With PBEsol on r2SCAN+rVV10 geometries, we obtain for a Pca2_1 HfO2 (011) slab in vacuum (8 cation layers) (polar c axis, coverage of 3 HCl per 37 Å² on each face) (remark: not checked against measurements) a parent-crystal ΔE vs. bulk monoclinic (P21/c) of 60.0 meV per cation.

With one-shot HSE06 on r2SCAN+rVV10 orbitals and geometries, we obtain for a freestanding (100)-oriented antipolar Pbca ZrO2 thin film with a thickness of 5 cation layers (indexed with a = 10.1 Å, b = 5.3 Å, c = 5.1 Å, no adsorbates) (remark: not checked against measurements) a parent-crystal ΔE vs. bulk monoclinic (P21/c) of 54.5 meV per cation.